Computed values

r2SCAN run on aluminate sodalite Al6O12SeSr4 finished: net spin moment = 0.0 Bohr magnetons per atom
rev-vdW-DF2 run on AsI2La2 (space group P-3m1) finished: net spin moment = 0.0 Bohr magnetons per atom
r2SCAN run on BiO3Tl (space group R3c) finished: net spin moment = 0.0 Bohr magnetons per atom
r2SCAN run on In8IrLi2 (space group P4/mmm) finished: net spin moment = 0.0 Bohr magnetons per atom
HSE06 run on Ca2MoO4 (space group Pbca) finished: net spin moment = 0.0 Bohr magnetons per atom
r2SCAN run on GaO6Tb3 (space group Cmc2_1) (remark: 4f moments left out) finished: net spin moment = 0.0 Bohr magnetons per atom
r2SCAN run on HfN4Sc3 (space group Pm-3m) finished: net spin moment = 0.0 Bohr magnetons per atom
r2SCAN run on Cr2CuS4 (space group Fd-3m) finished: net spin moment = 0.7 Bohr magnetons per atom; vs measured: saturation moment per atom = 0.654 μB (normal spinel)
r2SCAN run on Ba2Bi2O5 (space group P2_1/c) finished: net spin moment = 0.0 Bohr magnetons per atom
r2SCAN+rVV10 run on BaCaSn (space group Pnma) finished: net spin moment = 0.0 Bohr magnetons per atom
r2SCAN+U run on Cu2Mg3O5 (space group C2/m) finished: net spin moment = 0.0 Bohr magnetons per atom
rev-vdW-DF2 run on ClH2LuO2 (space group P2_1/m) finished: net spin moment = 0.0 Bohr magnetons per atom
r2SCAN+rVV10 run on Bi4CdSe7 (space group C2/m) finished: net spin moment = 0.0 Bohr magnetons per atom
r2SCAN+D4 run on I4O3W2 (space group C2/m) (remark: the magnetic order is undecided) finished: net spin moment = 0.0 Bohr magnetons per atom
r2SCANh run on Nb2O4F (space group P21/c) finished: net spin moment = 0.0 Bohr magnetons per atom
r2SCAN run on O11Sr4V4 (space group C2) finished: net spin moment = 0.0 Bohr magnetons per atom
r2SCAN run on Al2Au2Ce (space group P4/nmm) finished: net spin moment = 0.0 Bohr magnetons per atom
r2SCAN run on Cu2ScSe3 (space group C2/m) finished: net spin moment = 0.0 Bohr magnetons per atom
PBEsol run on AlHf3O (space group Cmcm) finished: net spin moment = 0.0 Bohr magnetons per atom
r2SCAN run on AlF4Na (space group Cmcm) finished: net spin moment = 0.0 Bohr magnetons per atom
r2SCAN+rVV10 run on Rb2S2TeTi (space group Cmcm) finished: net spin moment = 0.0 Bohr magnetons per atom
HSE06 run on strontianite (CO3Sr) finished: net spin moment = 0.0 Bohr magnetons per atom
vdW-DF3-opt2 run on Rh2Sn (space group Pnma) finished: net spin moment = 0.0 Bohr magnetons per atom
r2SCAN0 run on LuMoO4 (space group C2/c) finished: net spin moment = 0.0 Bohr magnetons per atom
r2SCAN run on Co2FeY2 (space group Immm) finished: net spin moment = 0.0 Bohr magnetons per atom
r2SCAN run on B6Mg (space group Pm-3m) finished: net spin moment = 0.0 Bohr magnetons per atom
r2SCAN run on O4VZn2 (space group Imma) finished: net spin moment = 0.0 Bohr magnetons per atom
r2SCAN run on O2Sc2Zn (space group I4/mmm) finished: net spin moment = 0.0 Bohr magnetons per atom
r2SCAN run on AlPd5Sb (space group Pnma) finished: net spin moment = 0.0 Bohr magnetons per atom
r2SCAN run on SeSnY2 (space group R-3m) finished: net spin moment = 0.0 Bohr magnetons per atom
r2SCAN+rVV10 run on HfS5Y2 (space group Pnma) finished: net spin moment = 0.0 Bohr magnetons per atom
HSE06 run on In5P3S3 (space group Pmm2) finished: net spin moment = 0.0 Bohr magnetons per atom